Calculated properties

compound; symmetry; system; theory; result; experimental value
kyanite (Al2SiO5); -; -; HSE06@PBE; theoretical direct gap Eg,dir 7.718 eV; band gap 9.4 eV (kyanite, 300 K, normal-incidence specular reflectance)
MgMn2Se3; Cmcm; -; BLYP; largest single-site spin moment (m_max) 4.092 μ_B; -
disodium carbonate; C2/m; +1.5% biaxial strain in the (001) plane; GGA-PBEsol; theoretical direct gap Eg,dir 3.952 eV; -
BaPdO2; P4/mmm; -; GGA-PBEsol; "density ρ 7.314 g/cc; mean distance to the closest neighbouring atom 2.226 Å; length of lattice vector a 4.088 Å; average distance from the Ba site to its 4 nearest neighbors 2.772 Å"; -